When hexagonal Sc6ReTe2 (scandium rhenium telluride) (space group P-62m) is calculated with DFT (r2SCAN), the energy of formation is -0.70 eV per atom. When BeWO4 (space group P2/c) is calculated with DFT (r2SCAN), the energy of formation is -2.40 eV per atom. When monoclinic CaHf2S3Se (space group Pm) is calculated with DFT (r2SCAN), the energy of formation is -1.86 eV per atom. We ran DFT (r2SCAN) on ternary skutterudite Ge3Ir2S3 and found that its energy of formation is -0.59 eV per atom. We ran DFT (r2SCAN) on tetragonal intermetallic NbPd (space group P4/mmm) and found that its energy of formation is -0.30 eV per atom. We ran hybrid DFT (HSE06) on monoclinic Hg2O8Te3 (space group C2/c) and found that its energy of formation is -0.76 eV per atom. When orthorhombic intermetallic ZrZnGa (space group Cmmm) is calculated with DFT (r2SCAN), the energy of formation is -0.49 eV per atom. When Rb2Ca2TeO6 (space group C2/m) is calculated with DFT (r2SCAN), the energy of formation is -2.19 eV per atom. When rhombohedral LiPS2Tm2 (space group R3m) is calculated with DFT (r2SCAN), the energy of formation is -2.02 eV per atom. We ran DFT (r2SCAN) on monoclinic AsTe (space group C2/m) and found that its energy of formation is 0.03 eV per atom. We ran DFT (r2SCAN) on tetragonal intermetallic Rh6Cu3Al46 (space group I4) and found that its energy of formation is -0.27 eV per atom. We ran r2SCAN+U on cubic Ac2CoFeO6 (actinium cobalt iron oxide) (space group Fm-3m) and found that its energy of formation is -2.70 eV per atom. When Tb2RuPt (space group Fm-3m) is calculated with DFT (r2SCAN), the energy of formation is -0.83 eV per atom. We ran r2SCAN+rVV10 on orthorhombic ThSe2 (thorium selenide) (space group Pnma) and found that its energy of formation is -2.04 eV per atom. We ran DFT-PBEsol on orthorhombic intermetallic Ca2Mg4Zn5 (space group Ibam) and found that its energy of formation is -0.12 eV per atom. When rhombohedral Ba2O6SrTe (space group R-3) is calculated with r2SCAN+rVV10, the energy of formation is -2.64 eV per atom. We ran DFT (r2SCAN) on hexagonal CGe3Mo5 (space group P63/mcm) and found that its energy of formation is -0.07 eV per atom. We ran DFT-PBEsol on cubic Pd6Tl2B (palladium thallium boride) (space group Fm-3m) and found that its energy of formation is -0.32 eV per atom. We ran r2SCAN+rVV10 on monoclinic ILaO4 (space group Cc) and found that its energy of formation is -1.88 eV per atom. When monoclinic NaO4PTl2 (space group P21/m) is calculated with DFT (r2SCAN), the energy of formation is -1.89 eV per atom. We ran hybrid DFT (HSE06) on AgGaSe2 (space group P-4m2) and found that its energy of formation is -0.55 eV per atom. In experiments on AgGaSe2 (I-42d), the formation enthalpy is -239.4 kJ/mol (298 K, EMF). We ran r2SCAN+rVV10 on PrBr3 (space group P63/m) and found that its energy of formation is -2.20 eV per atom. When it is measured, the formation enthalpy is -225 kcal/mol, or -2.44 eV/atom (298 K). We ran r2SCAN+rVV10 on monoclinic BiCl4Sb (space group P21) and found that its energy of formation is -0.94 eV per atom. When hexagonal BaTaS3 (barium tantalum sulfide) (space group P63/mmc) is calculated with r2SCAN+rVV10, the energy of formation is -1.78 eV per atom. When tetragonal intermetallic SrMg2Zn2 (space group I4/mmm) is calculated with DFT-PBEsol, the energy of formation is -0.16 eV per atom. We ran hybrid DFT (HSE06) on tetragonal Sr2MgWO6 (strontium magnesium tungsten oxide) (space group I4/m) and found that its energy of formation is -2.80 eV per atom. When LuAlF6 (space group P21/m) is calculated with DFT (r2SCAN), the energy of formation is -4.07 eV per atom. When triclinic AgBrCl (space group P-1) is calculated with DFT (LDA), the energy of formation is -0.36 eV per atom. When BaTl2Bi2Se2 (space group R-3m) is calculated with r2SCAN+rVV10, the energy of formation is -0.84 eV per atom. We ran DFT (r2SCAN) on monoclinic BiHLa4O9S3 (space group P21/c) and found that its energy of formation is -2.63 eV per atom. We ran DFT (r2SCAN) on cubic intermetallic UOs2 (space group Fd-3m) and found that its energy of formation is -0.14 eV per atom. We ran DFT (LDA) on NaYGe2N4 (space group I-4) and found that its energy of formation is -0.82 eV per atom.